DFT results

formula, space group, case, functional, result, lab value
lead monotelluride (PbTe), P63/mmc, "(010) face, 7.7 Å thin film", r²SCAN, calculated minimum direct energy gap 0.967 eV, "bulk PbTe (rocksalt, Fm-3m): smallest direct gap 0.32 eV (300 K, direct)"
Cs2CaZnBr6, Fm-3m, -, HSE06@PBE, calculated band gap E_g 3.7 eV, -